In6NP4As (P3m1) | DFT (r2SCAN) | E_form -0.2 eV/atom
Pt2Ni (Immm), no spin | DFT-PBEsol | volume 14 Å³/atom
Nb5MoCo4 (P4/mmm), under biaxial strain of -1.5% in the (001) plane | DFT (r2SCAN) | lattice parameter along the a axis 3.148 angstrom | c lattice constant 14.44 angstrom | crystal density 9.236 g/cm³ | mean nearest-neighbour distance 2.641 angstrom | d_min(Nb–first shell) 2.606 angstrom | first-shell Nb bond distance (max.) 3.150 angstrom
CoO (F-43m), ↑↑↓↓ spin order | rVV10 (remark: doubtful) | energy relative to the state initialized with parallel spins -115.5 meV per Co atom